When LuScTa2O8 [P2] (biaxial ε_∥ = +1.5%, (100) plane) is calculated with DFT (PBEsol), the cell volume per atom is 12.2 Å³/atom.